Simulation summary

* tetragonal Al2CTe (I-42d, tetragonal): at 0 K, r²SCAN+rVV10 maximum rij^S 0.79 pm/V, clamped Pockels figure of merit n³r maximised over direction 19.1 pm/V, maximum ratio of clamped n³r to the dielectric constant in the field direction 1.61 pm/V
* MgMnGe (P4/nmm), (001) surface: r²SCAN work function φ 3.46 eV
* double perovskite Lu2NiMnO6: r²SCAN+U formation enthalpy -2.84 eV/atom
* Y4O4S3 (Amm2): r²SCAN+rVV10 cell volume per atom 16.7 Å^3/atom